Computed values

Within DD-PBE0, substitutional hydrogen on an oxygen site, H_O, in amorphous indium gallium zinc oxide (In:Ga:Zn = 1:2:1) (E_F = CBM, chemical-potential references ½O₂, ½H₂) (remark: a learned potential made the glass; not checked against measurements) is found to have a standard deviation of the site-dependent formation energy for the charge state q = +1 of 0.33 eV.
substitutional hydrogen on an oxygen site, H_O, in amorphous indium gallium zinc oxide (In:Ga:Zn = 2:3:1) (E_F = CBM, chemical-potential references ½O₂, ½H₂) was studied in r2SCAN (remark: a learned potential made the glass; not checked against measurements), where its standard deviation of the site-dependent formation energy for the charge state q = +1 equals 0.45 eV.